Simulation summary

Task: estimate the DFT-PBEsol result for Br3 Cs1 Sr1(100) (space group Pnma, #62) (8.4 Å thick film).
Answer: E$_{surf}$ 0.21 J m-2